Q: What does harmonic transition-state theory on r2SCAN+rVV10//rev-vdW-DF2 give for the reaction Pt(CH3)2(CO)2* → Pt(CH3)(CO)2* + CH3* on Si-terminated PtSi(011) (axes b < a < c) precovered with 2.5 H per nm² (1.58 nm² surface supercell) (remark: the same calculation in rev-vdW-DF2 missed its lab check on clean surfaces' barriers; may be too fast, as any rise to the separated fragments isn't counted)?
A: The log10 of the reactive uptake coefficient at 300 °C, excluding site blocking by the layer is 0.0.

Task: estimate the harmonic transition-state theory on RPBE//rev-vdW-DF2 result for the reaction Nb(CH3)3Cl2* → Nb(CH3)2Cl2* + CH3* on Si-terminated NbSi2(10-12) precovered with 6.5 CH3 per nm² (1.53 nm² cell) (remark: the barrier may be far too high, as the path may not begin at the reactant's lowest pose; the saddle has no imaginary mode on a rigid slab; the surface itself rearranges; the layer rearranges into a higher form than its reference, and a lower one may exist; may include a further rebuilding of the surface; may be too fast, as any rise to the separated fragments isn't counted).
Answer: log10 of the reactive uptake coefficient at 300 °C, excluding site blocking by the layer -45.9

Q: What does harmonic transition-state theory on optB88-vdW//rev-vdW-DF2 give for the reaction Rh(cod)(Cp)* → Rh(cyclo[CCHCHCHCH])(cod)* + H* on Rh(211) precovered with 1.1 (Cp) per nm² (1.78 nm² cell, cod: 1,5-cyclooctadiene) (remark: the same calculation in rev-vdW-DF2 missed its lab check on clean surfaces' barriers; may be too fast, as any rise to the separated fragments isn't counted)?
A: The log10 of the reactive uptake coefficient at 300 °C, excluding site blocking by the layer is 0.0.

Task: estimate the harmonic transition-state theory on RPBE//rev-vdW-DF2 result for the elementary step SiH3N(CH3)2* ⟶ N(CH3)2* + SiH3* on TaSi2(10-12) (Si termination) precovered with 7.9 CH3/nm² (1.53 nm² surface supercell) (remark: the layer has a lower arrangement that the search missed; the saddle has no imaginary mode on a rigid slab; the surface itself rearranges; the layer rearranges into a higher form than its reference, and a lower one may exist; may be too fast, as any rise to the separated fragments isn't counted).
Answer: log10 of the reactive uptake coefficient at 300 °C, excluding site blocking by the layer -32.6

Task: estimate the harmonic transition-state theory on optB88-vdW//rev-vdW-DF2 result for the reaction CoCp2* → Co(cyclo[CCHCHCHCH])(Cp)* + H* on Co/Si-terminated CoSi(100) precovered with 1.9 (Cp) per nm² (1.56 nm² cell) (remark: the same calculation in rev-vdW-DF2 missed its lab check on clean surfaces' barriers; any barrier to entering the layer is left out; may be too fast, as any rise to the separated fragments isn't counted).
Answer: log10 of the reactive uptake coefficient at 300 °C, excluding site blocking by the layer 0.0

Task: estimate the harmonic transition-state theory on r2SCAN+rVV10//rev-vdW-DF2 result for CH3CH2OH* → CH2CH2OH* + H* on Mo(110) already carrying 2.7 × 10¹⁴ CH2CHCH2/cm² (1.12 nm² surface supercell) (remark: the same calculation in rev-vdW-DF2 missed its lab check on clean surfaces' barriers; any barrier to entering the layer is left out).
Answer: log10 of the reactive uptake coefficient at 300 °C, excluding site blocking by the layer -2.8

Q: What does harmonic transition-state theory on r2SCAN+rVV10//rev-vdW-DF2 give for the elementary step SiH2Cl2* → SiH2Cl* + Cl* on the Cl-precovered (9.0 per nm²) Si-terminated CoSi2(111) surface (1.12 nm² surface supercell) (remark: the same calculation in rev-vdW-DF2 missed its lab check on clean surfaces' barriers; the barrier may be too high, as the path starts above the reactants' lowest state; may include a further rebuilding of the surface)?
A: The log10 of the reactive uptake coefficient at 300 °C, excluding site blocking by the layer is -32.0.

Task: estimate the harmonic transition-state theory on rev-vdW-DF2 result for the reaction SiH3N(CH3)2* → SiH2N(CH3)2* + H* on Si-terminated MnP-type RhSi(011) (axes b < a < c) precovered with 3.8 PF3 per nm² (1.58 nm² surface supercell) (remark: this method missed its lab check on clean surfaces' barriers; the layer rearranges into a higher form than its reference, and a lower one may exist; may be too fast, as any rise to the separated fragments isn't counted).
Answer: log10 of the reactive uptake coefficient at 300 °C, excluding site blocking by the layer 0.0

Q: What does harmonic transition-state theory on RPBE//rev-vdW-DF2 give for the reaction Ir(MeCp)(cod)* → Ir(cyclo[CCH2CH2CHCHCH2CH2CH])(MeCp)* + H* on Ir(111) precovered with 5.6 CO per nm² (1.61 nm² cell, cod: 1,5-cyclooctadiene) (remark: any barrier to entering the layer is left out; may be too fast, as any rise to the separated fragments isn't counted)?
A: The log10 of the reactive uptake coefficient at 300 °C, excluding site blocking by the layer is -25.5.

Q: What does harmonic transition-state theory on RPBE//rev-vdW-DF2 give for the dissociation of MoOCl4* into MoCl4* and O* on the Si-terminated (112) surface of tetragonal MoSi2 precovered with 16.9 Si/nm² (1.24 nm² surface supercell) (remark: the layer has a lower arrangement that the search missed; the surface itself rearranges; counts from the reactant's rearranged layer; only an estimate, as no saddle converged)?
A: The common logarithm of the reaction probability per molecule striking the surface from the gas at 300 °C is 0.0.

Task: estimate the harmonic transition-state theory on RPBE//rev-vdW-DF2 result for the reaction Ni(acac)2* → Ni(acac)* + acac* on Ni/Si-terminated NiSi(111) precovered with 3.9 CH3 per nm² (1.54 nm² cell, acac: acetylacetonate) (remark: the path may rise further; a lower path may have been missed; any barrier to entering the layer is left out; only an estimate, as no saddle converged; may be too fast, as any rise to the separated fragments isn't counted; DFT didn't follow the whole path).
Answer: log10 of the reactive uptake coefficient at 300 °C, excluding site blocking by the layer -22.8

Q: What does harmonic transition-state theory on RPBE//rev-vdW-DF2 give for HCOOH* → HCO* + OH* on PF3/Ru(0001) (PF3 precoverage = 2.9 nm⁻²) (1.02 nm² surface supercell) (remark: any barrier to entering the layer is left out)?
A: The log10 of the reactive uptake coefficient at 300 °C, excluding site blocking by the layer is -9.7.

Task: estimate the harmonic transition-state theory on RPBE//rev-vdW-DF2 result for Si3H8* → SiH3SiH2SiH2* + H* on F-precovered, Si-terminated tetragonal WSi2(112) (14.5 F/nm²) (1.24 nm² surface supercell) (remark: the layer has a lower arrangement that the search missed; the surface itself rearranges; counts from the reactant's rearranged layer; the top may be too high, as its layer is in a higher form than the reactant's; may include a further rebuilding of the surface).
Answer: log10 of the reactive uptake coefficient at 300 °C, excluding site blocking by the layer -27.5

Task: estimate the harmonic transition-state theory on rev-vdW-DF2 result for the reaction Si2H6* → 2 SiH3* on Si-terminated IrSi(011) (axes b < a < c) precovered with 2.5 CH2CHCH2 per nm² (1.57 nm² cell) (remark: this method missed its lab check on clean surfaces' barriers; the path may rise further; any barrier to entering the layer is left out; only an estimate, as no saddle converged).
Answer: log10 of the reactive uptake coefficient at 300 °C, excluding site blocking by the layer -3.6

Task: estimate the harmonic transition-state theory on RPBE//rev-vdW-DF2 result for the reaction Si2H6* → SiH3SiH2* + H* on Ru/Si-terminated CsCl-type RuSi(110) precovered with 3.1 PF3 per nm² (0.97 nm² cell).
Answer: log10 of the reactive uptake coefficient at 300 °C, excluding site blocking by the layer -6.0

Task: estimate the harmonic transition-state theory on optB88-vdW//rev-vdW-DF2 result for Si3H8(ads) → SiH3SiHSiH3(ads) + H(ads) on Si-terminated NiSi2(111), CH2CHCH2-precovered at 5.2 nm⁻² (1.15 nm² surface supercell) (remark: the same calculation in rev-vdW-DF2 missed its lab check on clean surfaces' barriers; the layer has a lower arrangement that the search missed; the surface itself rearranges; the layer rearranges into a lower form than its reference; the search may have missed a lower arrangement of the layer; the barrier may be too low, as DFT didn't follow the whole path).
Answer: log10 of the reactive uptake coefficient at 300 °C, excluding site blocking by the layer -12.6

Q: What does harmonic transition-state theory on r2SCAN+rVV10//rev-vdW-DF2 give for the reaction AlH3(N(CH3)3)* → AlH3* + N(CH3)3* on Al/Sc-terminated Al3Sc(111) precovered with 5.2 I per nm² (1.16 nm² surface supercell) (remark: the same calculation in rev-vdW-DF2 missed its lab check on clean surfaces' barriers; no saddle was found on the path; may be too fast, as any rise to the separated fragments isn't counted)?
A: The log10 of the reactive uptake coefficient at 300 °C, excluding site blocking by the layer is -2.8.

Q: What does harmonic transition-state theory on rev-vdW-DF2 give for the reaction Al(N(CH3)2)3* → Al(N(CH3)2)2* + N(CH3)2* on Al-terminated RuAl(100) precovered with 1.9 (EtCp) per nm² (1.61 nm² surface supercell) (remark: this method missed its lab check on clean surfaces' barriers; the layer has a lower arrangement that the search missed; the layer rearranges into a higher form than its reference, and a lower one may exist; the search may have missed a lower arrangement of the layer; may be too fast, as any rise to the separated fragments isn't counted)?
A: The log10 of the reactive uptake coefficient at 300 °C, excluding site blocking by the layer is 0.0.

Task: estimate the harmonic transition-state theory on r2SCAN+rVV10//rev-vdW-DF2 result for the elementary step Al(C2H5)3* ⟶ Al(C2H5)2* + C2H5* on Al3Ti(110) (Al termination) precovered with 2.9 N(CH3)2/nm² (1.4 nm² surface supercell) (remark: the same calculation in rev-vdW-DF2 missed its lab check on clean surfaces' barriers; any barrier to entering the layer is left out; may be too fast, as any rise to the separated fragments isn't counted).
Answer: log10 of the reactive uptake coefficient at 300 °C, excluding site blocking by the layer -3.2

Q: What does harmonic transition-state theory on RPBE//rev-vdW-DF2 give for Ti–CH3CH(CH3)O bond scission in surface-bound Ti(CH3CH(CH3)O)4, yielding Ti(CH3CH(CH3)O)3* and CH3CH(CH3)O*, on the Si-terminated (111) facet of C54-phase TiSi2 with 4.4 coadsorbed I atoms per nm² (1.82 nm² surface supercell) (remark: the surface itself rearranges; the layer rearranges into a higher form than its reference, and a lower one may exist; any barrier to entering the layer is left out; only an estimate, as no saddle converged; may be too fast, as any rise to the separated fragments isn't counted)?
A: The log10 of the reactive uptake coefficient at 300 °C, excluding site blocking by the layer is -40.0.

Q: What does harmonic transition-state theory on RPBE//rev-vdW-DF2 give for the reaction Cu(iPr-amd)* → Cu(CH3CH(CH2)NC(CH3)NCH(CH3)CH3)* + H* on Al-terminated θ-CuAl2(001) precovered with 3.8 CH3 per nm² (1.83 nm² cell, iPr-amd: N,N'-diisopropylacetamidinate) (remark: the surface itself rearranges; the search may have missed a lower arrangement of the layer; may be too fast, as any rise to the separated fragments isn't counted)?
A: The log10 of the reactive uptake coefficient at 300 °C, excluding site blocking by the layer is -1.0.

Q: What does harmonic transition-state theory on rev-vdW-DF2 give for the reaction TiBr4* → TiBr3* + Br* on Al-terminated γ-TiAl(110) precovered with 8.8 CH3 per nm² (1.37 nm² cell) (remark: this method missed its lab check on clean surfaces' barriers; the surface itself rearranges; counts from the reactant's rearranged layer; the top may be too high, as its layer is in a higher form than the reactant's; the search may have missed a lower arrangement of the layer; may include a further rebuilding of the surface; the layer is metastable; only an estimate, as no saddle converged; may be too fast, as any rise to the separated fragments isn't counted)?
A: The log10 of the reactive uptake coefficient at 300 °C, excluding site blocking by the layer is -8.0.